Within r2SCAN+rVV10, the reaction O-In(NMe2)2* + NH3 → O-In(NH2)(NMe2)* + HNMe2 (co-reactant's ligand exchange; following O-H* + In(NMe2)3 → O-In(NMe2)2* + HNMe2; the grafted In is bonded to one O and one OH of the surface) on α-cristobalite SiO2(101) with a single-silanol density of 4.9 nm⁻² (slab area 1.63 nm² per cell) (remark: the saddle covers only a later part of the step; the starting surface has a lower form; charges from the smooth valence density) is found to have a Bader charge of the reacting O atom at the transition state of -1.52 e and a Bader charge of the reacting In atom at the transition state of 1.70 e.